First-principles data

GGA-PBEsol run on LaCo₃B₄O₁₂ (space group R32) finished: formation enthalpy = -2.1 eV/atom
r²SCAN run on In₂GeSiO₇ (space group Pm) (remark: doubtful: it includes the strain energy of another functional's geometry) finished: formation enthalpy = -2.1 eV/atom